First-principles data

Crystal; Space group; Functional; Largest W–ligand distance in the first coordination shell [Å]
MoW3O12; Pmm2; DFT (PBE); 1.914